First-principles data

Compound & Symmetry & Functional & Result \\
\hline
BaSrInSbO6 & F-43m, #216 & DFT-r2SCAN & maximum electronic contribution to the Pockels coefficient 0.05 pm/V; refraction index 2.011 \\
silver aluminate (AgAlO2) & R3m, #160 & DFT-r2SCAN & maximum electronic contribution to the Pockels coefficient 3.56 pm/V \\